First-principles data

Task: estimate the DFT-PBEsol result for MnAu6Cd2 (space group C2/m, #12) (remark: not the ground state).
Answer: density 15.72 g/cm3, mean nearest-neighbour (NN) spacing 2.826 angstrom, cell length a 9.375 angstrom, lattice constant b 4.026 angstrom, lattice parameter c 8.759 angstrom and lattice parameter β (conventional cell) 111.0 deg

Task: estimate the r2SCAN+SOC result for the (10-10) surface of LaScPd2Ga2 (space group P-3m1) (3.8 Å film).
Answer: WF 4.1 eV

Q: What does r2SCAN+rVV10 give for La2Ir6Zn (space group P-3m1, #164)?
A: The electronic DOS in a window of about ±0.4 eV centered on the Fermi energy is 0.787 states/eV per atom.

Q: What does DFT-PBEsol give for a nitrogen substitutional on oxygen (next to 2 Sc and 2 Y) in YSc2O4 (space group Cmcm, #63) (1 in 24)?
A: The electronic DOS in a window of about ±0.4 eV centered on the Fermi energy is 0.176 states/eV per atom.

Task: estimate the rVV10 result for Sb4SeSTe4 (space group Pm, #6) (remark: doubtful: it includes the strain energy of another functional's geometry).
Answer: ΔEf -0.1 eV/atom

Task: estimate the DFT-PBEsol result for Ba2Au4ZnGe3 (space group P-4m2).
Answer: electronic DOS in a window of about ±0.4 eV centered on the Fermi energy 0.440 states/eV per atom

Task: estimate the r2SCAN+rVV10 result for ordered Hf0.5Zr0.5N(010) (space group C2/m, #12) (7.9 Å film).
Answer: electronic DOS in a window of about ±0.2 eV centered on the Fermi energy 0.525 states/eV per atom

Task: estimate the AK13 result for a neutral V vacancy (site 2 of 2) in V2CrGaO6 (space group R3) (40-atom cell).
Answer: net magnetic moment of the simulation cell (spin only) 1 Bohr magnetons and maximum atom-resolved spin moment 2.871 Bohr magnetons

Task: estimate the DFT-PBEsol result for a neutral Ni vacancy (12-fold site) in Ni6In2N (space group P4/mmm) (36-atom cell).
Answer: electronic DOS in a window of about ±0.4 eV centered on the Fermi energy 0.728 states/eV per atom

Q: What does DFT-r2SCAN give for KLiSeO4 (space group Imm2) (remark: doubtful)?
A: The hole effective mass mh* harmonically averaged over directions is 2.323 m_0.

Task: estimate the r2SCAN-L result for a bismuth substitutional on silicon in beta-K2SO4-type barium orthosilicate (1 in 4).
Answer: net magnetic moment of the simulation cell (spin only) 1 Bohr magnetons and maximum atom-resolved spin moment 0.277 Bohr magnetons

Task: estimate the DFT-HSE06 result for indium(I) selenide (space group Cmcm, #63) (remark: doubtful: it includes the strain energy of another functional's geometry).
Answer: ΔEf -0.3 eV/atom

Task: estimate the DFT-HSE06 result for a neutral missing selenium atom (next to 2 Ga) in In4Ga3AlSe8 (space group P-42m, #111) (32-atom cell).
Answer: electronic DOS in a window of about ±0.4 eV centered on the Fermi energy 0.112 states/eV per atom

Task: estimate the r2SCAN+D3(BJ) result for a neutral missing phosphorus atom (site 1 of 2) in P2S7 (space group P-1, #2) (36-atom cell).
Answer: net magnetic moment of the simulation cell (spin only) 1 Bohr magnetons and maximum atom-resolved spin moment 0.312 Bohr magnetons

Q: What does r2SCAN+rVV10 give for Mn3Co(110) (space group Fm-3m, #225) (6.0 Å film) (remark: doubtful: it includes the strain energy of another functional's geometry)?
A: The surface energy γ is 2.0 J m-2.

Task: estimate the DFT-HSE06 result for LaScCu4(10-10) (space group P6/mmm, #191) (11.0 Å film).
Answer: WF 3.9 eV